Mo(CO)5 adsorbed on Mo/N-terminated β-Mo2N(001) by rev-vdW-DF2 => closest Mo(ads)–N(surf) contact 2.15 Å, minimum Mo-Mo bond length between adsorbate and surface 2.79 Å, closest C(ads)–Mo(surf) contact 2.11 Å, closest O(ads)–Mo(surf) contact 2.18 Å, longest Mo-C bond length in the adsorbate 2.41 Å, longest C-O bond length in the adsorbate 1.33 Å